Calculated properties

According to PBEsol, a Ge$_{\mathrm{Si}}$ center (site 3 of 3) in orthorhombic Ca$_{2}$RhPt$_{3}$Si$_{4}$ (C222, orthorhombic) (1 in 12) has a substitution energy of 0.5 eV.
According to mBEEF, a v$_{\mathrm{N}}$[0] center (site 1 of 2) in monoclinic Al$_{5}$N$_{4}$As (Cm, monoclinic) (30-atom cell, from the pure elements) (remark: doubtful: it includes the strain energy of another functional's geometry) has a ΔE$_{f}$ of 4.4 eV.